{"formula": "CsLiPbSe₂ (110)", "sg": "C2/m", "case": "thickness t = 8.6 Å", "xc": "r²SCAN", "γ_surf [J m-2]": 0.24}
{"formula": "Rb2Pt3S4", "sg": "Fmmm", "case": "(110) surface, 5.5 Å film", "xc": "SevenNet-0 (machine-learned potential)", "γ_surf [J m-2]": 0.56}